Simulation summary

When an unsupported 12-cation-layer Hf₀.₅Zr₀.₅O₂ (100) slab cleaved from the monoclinic P21/c phase (clean surfaces, Hf and Zr occupying alternate lattice planes) is calculated with r2SCAN+rVV10 (remark: not checked against measurements), the mean surface M–(μ_2-O) bond distance is 1.97 angstrom, the average q_Bader of surface O bound to 2 cations is -1.21 e, the mean surface M–(μ_4-O) bond distance is 2.24 angstrom and the average q_Bader of surface O bound to 4 cations is -1.38 e.